First-principles data

Compound  Symmetry  Theory  Real permittivity ε′ at 633 nm  Absorptive part ε2 of the complex permittivity for 633 nm light
Ca2LaN  P4/nmm, tetragonal  r²SCAN+rVV10  -6.3  5.0
Ag5F2  C2/m, monoclinic  r²SCAN  2.0  6.5